Simulation summary

Task: estimate the r2SCAN+rVV10 result for iridium (100) surface, bare before adsorption, with 13.6 × 10¹⁴ F atoms/cm² adsorbed (1.18 nm² slab cell) (remark: from a provisional projection).
Answer: mean ICOHP per F–Ir bond, added F with 1 Ir neighbours -4.60 eV and mean ICOBI per F–Ir bond, added F with 1 Ir neighbors 0.52